HSE06 (relaxed in HSE06) gives chlorine substituting for oxygen in amorphous InGaZnO4 (mean of the values at the individual sites) (remark: a learned potential made the glass; not checked against measurements; a lower hop is often missed; one hop doesn't show how mobile it is) a lowest single-hop barrier (charge +1, Cl moves to another place) of 1.85 eV.